Calculations on a boron atom occupying a nitrogen lattice site (site 1 of 2) in Hf$_{4}$CN$_{3}$ (R$\bar{3}$m, No. 166) (8.33% B doping) with GGA-PBEsol (remark: doubtful: the k-mesh, or the interpolation on it, may be too coarse) yield a DOS near E$_{F}$ (about ±0.4 eV) of 0.257 states/eV per atom.